cubic AlSb | r2SCAN | mass per unit volume: 4.191 g/cm3 | mean nearest-neighbour distance: 2.675 angstrom | length of lattice vector a: 6.177 angstrom | average nearest-neighbor distance around Sb (CN = 4): 2.675 angstrom; vs expt.: density = 4.2176 g/cm³ (289 K, specific gravity 16/4 C), a = 6.14 Å (cubic)
Au2Al2Se3Te (C2) | r2SCAN | mass per unit volume: 6.556 g/cm3 | mean nearest-neighbour distance: 2.464 angstrom | length of lattice vector a: 12.64 angstrom | lattice constant b: 6.030 angstrom | c-axis length: 6.093 angstrom | interaxial angle β in the conventional cell: 117.6 degrees
SrYAgSeTe<sub>2</sub> (Cmcm) | HSE06 | mass per unit volume: 5.914 g/cm3 | mean nearest-neighbour distance: 2.836 angstrom | length of lattice vector a: 4.393 angstrom | lattice constant b: 14.55 angstrom | c-axis length: 10.87 angstrom | average nearest-neighbor distance around Ag (CN = 4): 2.721 angstrom
Ti<sub>2</sub>V<sub>3</sub>S<sub>4</sub>Se<sub>6</sub> (P3m1) | rVV10 | mass per unit volume: 4.627 g/cm3 | mean nearest-neighbour distance: 2.480 angstrom | length of lattice vector a: 3.431 angstrom | c-axis length: 29.95 angstrom | average distance from the V site to its 6 nearest neighbors: 2.487 angstrom
La3Sc2P4As (Immm) | r2SCAN | mass per unit volume: 4.723 g/cm3 | mean nearest-neighbour distance: 2.845 angstrom | length of lattice vector a: 4.108 angstrom | lattice constant b: 5.882 angstrom | c-axis length: 20.53 angstrom | average nearest-neighbor distance around La (CN = 6): 2.959 angstrom
B20 CoSi (P2<sub>1</sub>3), under uniaxial strain of -1.2% in the [110] direction | r2SCAN | mass per unit volume: 6.903 g/cm3 | mean nearest-neighbour distance: 2.289 angstrom | shortest Si–neighbor distance in the first coordination shell: 2.280 angstrom | maximum first-shell bond length around silicon: 2.719 angstrom | average lateral strain: 0.331 %; vs expt.: unstrained CoSi (P213): density = 6.56 g/cm³ (300 K)
WCuNi2 (I-4m2) | r2SCAN | mass per unit volume: 12.69 g/cm3 | mean nearest-neighbour distance: 2.546 angstrom | length of lattice vector a: 3.600 angstrom | c-axis length: 7.369 angstrom | average distance from the Cu site to its 12 nearest neighbors: 2.566 angstrom
Mg<sub>3</sub>ZrCu<sub>4</sub> (Im-3m) | r2SCAN | mass per unit volume: 5.454 g/cm3 | mean nearest-neighbour distance: 2.745 angstrom | length of lattice vector a: 6.339 angstrom | average distance from the Cu site to its 8 nearest neighbors: 2.745 angstrom
SrPd2Sn2 (C2/m) | r2SCAN | mass per unit volume: 7.474 g/cm3 | mean nearest-neighbour distance: 2.785 angstrom | length of lattice vector a: 11.22 angstrom | lattice constant b: 4.685 angstrom | c-axis length: 4.893 angstrom | interaxial angle β in the conventional cell: 111.7 degrees
Hf4InGa (C2/m) | PBEsol | mass per unit volume: 12.34 g/cm3 | mean nearest-neighbour distance: 2.924 angstrom | length of lattice vector a: 10.49 angstrom | lattice constant b: 3.207 angstrom | c-axis length: 7.722 angstrom | interaxial angle β in the conventional cell: 111.5 degrees
Cu<sub>2</sub>GeO<sub>2</sub> (C2/c) | r2SCAN | mass per unit volume: 6.038 g/cm3 | mean nearest-neighbour distance: 1.880 angstrom | length of lattice vector a: 7.616 angstrom | lattice constant b: 7.987 angstrom | c-axis length: 5.467 angstrom | interaxial angle β in the conventional cell: 130.0 degrees
Ga3Al2N5 (Imm2) | r2SCAN | mass per unit volume: 5.035 g/cm3 | mean nearest-neighbour distance: 1.909 angstrom | length of lattice vector a: 3.144 angstrom | lattice constant b: 15.72 angstrom | c-axis length: 4.445 angstrom | average distance from the N site to its 4 nearest neighbors: 1.926 angstrom